DFT results

| formula | symmetry | case | functional | average DOS within approximately ±0.4 eV of the Fermi level [states/eV per atom] |
|---|---|---|---|---|
| tetragonal HfZrNb₂Si₂ | I4mm | substitutional Al impurity at the Si site (Al_Si) (next to 4 Hf, 4 Nb and 1 Zr), 1 in every 10 substituted | v2-sregTM | 0.536 |